DFT results

InGaZnO4 (amorphous), O atom (bonded to 1 In, 1 Ga and 1 Zn; 3.45 Å from the defect) at an O vacancy (charge 0; the missing O was bonded to 2 In and 2 Zn; nearest metals In at 1.4 Å, Zn at 1.8 Å, In at 2.4 Å, Zn at 2.8 Å and In at 3.8 Å); r²SCAN (remark: not checked against measurements; a learned potential made the glass; with the core hole its sign may differ); initial-state O 1s binding-energy shift (relative to its element's mean in the defect-free film): -0.27 eV; initial-state O 1s binding-energy shift (relative to the same atom without the defect): 0.06 eV
amorphous oxide of In and Ga in the atomic ratio 1:1, O atom (bonded to 4 In; to 3 In and 1 Ga without the defect; 3.38 Å from the defect) at interstitial H (charge -1; as a hydroxyl; nearest metals Ga at 2.4 Å, In at 2.6 Å, In at 2.7 Å, Ga at 2.8 Å and Ga at 2.9 Å); r²SCAN (remark: not checked against measurements; a learned potential made the glass; the structure isn't a minimum in HSE06; metals trap two of the electrons, and in HSE06 such forms are almost never as stable as charge +1; includes a lasting rearrangement of the glass; without the cell's charged background, about 0.2 eV higher per unit of positive charge; with the core hole its sign may differ); initial-state O 1s binding-energy shift (relative to its element's mean in the defect-free film): -0.32 eV; initial-state O 1s binding-energy shift (relative to the same atom without the defect): -0.05 eV
amorphous In-Ga-Zn-O (In:Ga:Zn = 4:2:3), O atom (bonded to 2 In and 2 Zn; 3.15 Å from the defect) at interstitial H (charge -1; as H on metal; nearest metals Zn at 1.6 Å, In at 1.9 Å, In at 2.4 Å, In at 3.1 Å and In at 3.2 Å); r²SCAN (remark: not checked against measurements; a learned potential made the glass; usually not the lowest form at this charge; includes a lasting rearrangement of the glass; without the cell's charged background, about 0.2 eV higher per unit of positive charge; with the core hole its sign may differ); initial-state O 1s binding-energy shift (relative to its element's mean in the defect-free film): 0.48 eV; initial-state O 1s binding-energy shift (relative to the same atom without the defect): 0.23 eV